DFT (LDA) gives SrAg4As2 (R-3m) (compare: mixture) a LDA-calculated energy gap of 0.00 eV.
DFT (LDA) gives sodium calcium orthosilicate (Na2CaSiO4) (P2_13) (compare: mixture) a LDA-calculated energy gap of 3.58 eV.
DFT (LDA) predicts that Na3TaTe4 (I-43m) (compare: mixture) has a LDA-calculated energy gap of 0.65 eV.
DFT (LDA) predicts that Li3Cu2SbO6 (C2/m) (compare: mixture) has a LDA-calculated energy gap of 0.57 eV.
DFT (LDA) predicts that actinium chloride (AcCl3) (P6_3/m) (compare: elements) has a LDA-calculated energy gap of 4.81 eV.
DFT (LDA) gives RuCu4Al7 (R-3m) (compare: mixture) a LDA-calculated energy gap of 0.00 eV.
DFT (LDA) predicts that Ba2Mg17 (R-3m) (compare: elements) has a LDA-calculated energy gap of 0.00 eV.
DFT (LDA) gives TaVH3 (P4/nmm) (compare: mixture) a LDA-calculated energy gap of 0.00 eV.
DFT (LDA) predicts that AgAl (P2_13) (compare: mixture) has a LDA-calculated energy gap of 0.00 eV.
DFT (LDA) predicts that lithium dihydrogen arsenate (LiH2AsO4) (Fdd2) (compare: mixture) has a LDA-calculated energy gap of 3.98 eV.
DFT (LDA) predicts that Co2AlGe2 (P-3m1) (compare: mixture) has a LDA-calculated energy gap of 0.00 eV.
DFT (LDA) predicts that Ti4O5 (I4/m) (compare: mixture) has a LDA-calculated energy gap of 0.00 eV.